With r2SCAN, we obtain for NiPt [P3̄m1] a bulk modulus of 227 GPa.
With r2SCAN, we obtain for magnesium pyrovanadate (Mg₂V₂O₇) [P2₁/c] a bulk modulus of 80 GPa.
Calculations on YHfSn [P4/nmm] with r2SCAN yield a bulk modulus of 82 GPa.
With r²SCAN+rVV10, we obtain for MgGa₂Te₄ [R3̄m] a bulk modulus of 30 GPa.
With r²SCAN+D4, we obtain for Sc₃Bi₂N₂ [R3̄m] a bulk modulus of 66 GPa.
With r2SCAN, we obtain for TcCu49Ge6 [Pmm2] a bulk modulus of 157 GPa.
Calculations on BaCu2VO5 [P212121] with r2SCAN yield a bulk modulus of 71 GPa.
With r²SCAN+U, we obtain for MoTeO6 [P21/c] a bulk modulus of 80 GPa.
With r²SCAN+rVV10, we obtain for MgNiAs [F4̄3m] a bulk modulus of 107 GPa.
Calculations on Cr8Mn [I4/mmm] with r2SCAN yield a bulk modulus of 82 GPa.
Calculations on SbAsSeS₂ [P2₁] with r²SCAN+D4 yield a bulk modulus of 18 GPa.
With r2SCAN, we obtain for Ba3AgCdS3F3 [C222] a bulk modulus of 54 GPa.
Calculations on Ba₆Mg₂₁Al₂ [I4/mmm] with r2SCAN yield a bulk modulus of 28 GPa.
Calculations on Zr₃GaBiN₂ [P2₁/m] with r2SCAN yield a bulk modulus of 128 GPa.
Calculations on CdSnAs2 [Pbam] with r²SCAN+rVV10 yield a bulk modulus of 54 GPa.
With r²SCAN+D4, we obtain for lithium zirconium nitride (Li₂ZrN₂) [P3̄m1] a bulk modulus of 146 GPa.